Calculated properties

Crystal, Symmetry, Case, Functional, Remark, Result
Li3Zn2Be8B3O16, P-4, (104) surface, r²SCAN, -, surface energy σ 1.3 J m⁻²
P6₃mc CdBr₂(0001)/Pmn2₁ Cu₂HgSiSe₄(010), -, -, r²SCAN+rVV10, -, work of separation 0.229 J m⁻²; minimum distance across the interface d_min 3.58 Å; interface dipole -0.0503 eV
Cu(001)/TeO₂(101) interface, -, -, r²SCAN+rVV10, -, equilibrium interface separation deq 1.89 Å
Fm-3m VN(100)/P4mm BaTiO₃(100), -, -, r²SCAN+rVV10, this method failed a lab check: work of separation, work of separation 2.69 J m⁻²
BeZnGe₂As₄, "I-4, #82", -, G₀W₀@r²SCAN (with r²SCAN's spin-orbit coupling added), -, theoretical direct QP gap (G₀W₀+SOC) 1.60 eV; theoretical energy difference between the lowest direct and fundamental quasiparticle gaps (G₀W₀ including spin–orbit coupling) 0.24 eV
AuIn₂(111)–1L-PtTe₂ interface, -, -, r²SCAN+rVV10, -, work of adhesion W_adh for rigid separation 0.612 J m⁻²; interfacial separation d_int 2.69 Å; WF of the contact 4.19 eV; vacuum level (VL) shift due to the added sheet 0.312 eV
P4/nmm BiOBr(001) on top of Pnma Sb₂Se₃(100), -, -, r²SCAN+rVV10 with HSE06 band edges, -, hole barrier from the film into the substrate -2.34 eV; electron barrier from the substrate into the film -0.882 eV
P3121 BeF2(10-10) on Cmc21 Si2N2O(010), -, -, r²SCAN+rVV10 with HSE06 band edges, -, hole barrier from the film into the substrate -4.03 eV; electron barrier from the substrate into the film 0.382 eV
Fe(110)/baddeleyite-type HfO₂(−111) interface, -, -, r²SCAN+rVV10, -, equilibrium interface separation deq 1.46 Å
P-3m1 MgBr₂(0001) on top of F-43m BP(110), -, -, r²SCAN+rVV10 with HSE06 band edges, -, hole barrier from the film into the substrate -1.91 eV; electron barrier from the substrate into the film 1.60 eV
Sc₂Ti₁₃Re₄Os₂B₁₈, "Cmmm, #65", -, PBEsol, -, ρ_calc 8.22 g/cm^3; formation energy ΔEcp relative to the most competing phases 48 meV atom⁻¹; density of states at the Fermi level 0.33 per eV per atom
Pnma SrZrO₃(010)/C2/m Ga₂O₃(100), -, -, r²SCAN+rVV10, -, work of separation 1.96 J m⁻²; minimum distance across the interface d_min 1.99 Å; interface dipole -1.45 eV